- w-AlN, S atom occupying a N lattice site paired with a Ga atom occupying an Al lattice site, charge 0, spin 1/2, about Cs symmetry, nucleus: Al with 4 N at 1.89 to 1.92 Å, 2.64 Å from the atom with the most spin, mean of 2 alike: HSE06 hybrid DFT (remark: the isotropic part lacks core polarization) a_iso(²⁷Al) -3.34 MHz, ²⁷Al anisotropic hyperfine constant b (A∥ = a + 2b) 6.13 MHz